According to r2SCAN, TiNbC [I4_1md, #109] (keeping the TiVC lattice) has a density of states within about 0.4 eV of the Fermi level of 0.522 states/eV per atom.